Si (silicon), substitutional gold atom paired with a substitutional gallium atom (AuSi–GaSi), charge -1, spin 1/2, about Cs symmetry, nucleus: Ga with 3 Si at 2.39 Å and 1 Au at 2.65 Å, part of the defect, 3.89 Å from the atom with the most spin by HSE06 (remark: the isotropic part lacks core polarization) => ⁶⁹Ga principal hyperfine coupling constant (smallest in magnitude) -18.2 MHz, middle principal value of A(⁶⁹Ga) by magnitude -23.3 MHz, largest-magnitude principal value of the ⁶⁹Ga hyperfine tensor -30.1 MHz
beta-Ga2O3 in C2/m, Fe on Ga's site next to Li on Ga's site, charge -2, spin 5/2, on the Ga site with 6 O at a mean 2.00 Å and the Ga site with 6 O at a mean 2.00 Å, about C1 symmetry, nucleus: O with 3 Ga at 1.85 to 2.11 Å and 1 Fe at 2.08 Å, 2.08 Å from the atom with the most spin by DD-PBE0 on HSE06 geometries => ¹⁷O A_iso -9.88 MHz, anisotropic ¹⁷O hyperfine coupling constant b (A∥ = a + 2b) -2.88 MHz, nuclear quadrupole coupling constant of ¹⁷O -2.99 MHz, spin-up minus spin-down electron count in the atom's Voronoi cell 0.078 electrons
reaction Al(CH3CH(CH2)CH3)3* → Al(CH3CH(CH2)CH3)2* + CH3CH(CH2)CH3* on Al-terminated RuAl(100) precovered with 1.9 tmm per nm², 1.61 nm² cell, tmm: trimethylenemethane by rev-vdW-DF2 (remark: this method missed its lab check on clean surfaces' barriers; the clean surface was searched harder than the layer; it binds differently on the clean surface) => TS energy shift, covered minus clean surface, gas-referenced 0.84 eV
Ni(tmeda)Cl2 adsorbed on Al/Ni-terminated NiAl(110) precovered with 7.3 CH3 per nm², 1.64 nm² cell, tmeda: tetramethylethylenediamine by rev-vdW-DF2 (remark: this method missed its lab check on clean surfaces) => adsorption energy ΔE_ads (exothermic negative) -1.12 eV, change in adsorption energy relative to the clean surface (positive = weaker binding) 0.49 eV
N DB with two Si back bonds and one Ga back bond near the Si₃N₄/GaN interfaces on the polar faces, 1.3 Å into the amorphous Si3N4 from interface 1, the Ga face, (0001), of GaN against Si3N4, Fermi level at the VBM of GaN, against H2 molecules by HSE06 (remark: one site in one model; the carrier is trapped on other atoms nearby; not checked against measurements) => formation energy of the defect in charge state 0 relative to the same site passivated by hydrogen 2.24 eV
near-interface H interstitial in Si₄O₅N₂/Si(001), z = 0.0 Å into a-Si₄O₅N₂ (z = 0 at interface 1), nearest bonded atoms 1 Si at q = +1 and 1 Si at q = -1 by TASK (remark: one site in one model; includes a wider rearrangement of the stack; its rebonding leaves an atom further out short of a bond; not converged with the cell's size; the same calculation in HSE06 missed its lab check) => 0/-1 CTL with respect to the VBM of Si 0.30 eV
amorphous In-Ga-Zn oxide (In:Ga:Zn = 3:2:1), In atom (bonded to 6 O; 3.11 Å from the defect) at an O vacancy holding one H (charge -1; as H on metal; the missing O was bonded to 1 In, 1 Ga and 1 Zn; nearest metals In at 1.7 Å, Ga at 1.8 Å, Ga at 2.7 Å, Ga at 3.1 Å and In at 3.7 Å) by HSE06 on r2SCAN geometries (remark: such values missed their lab check, which had only other elements; a learned potential made the glass; metals trap two of the electrons, and in HSE06 such forms are almost never as stable as charge +1; includes a lasting rearrangement of the glass; the sign means little, as η is near 1) => ¹¹⁵In NQCC (C_Q) -169 MHz
Ir(CH₂CHCH₂)₃* → Ir(CH₂CHCH₂)₂(CH₂CCH₂)* + H* on Ir(111) precovered with 3.1 CH₂CHCH₂/nm², 1.61 nm² of surface per periodic cell by rev-vdW-DF2 => C-H bond length in the transition state (breaking bond) 1.66 Å, magnitude of the TS imaginary frequency with the slab atoms held fixed 401 cm⁻¹, transition-state net Bader charge of the adsorbate -0.01 e, ZPE difference between transition state and initial state -0.16 eV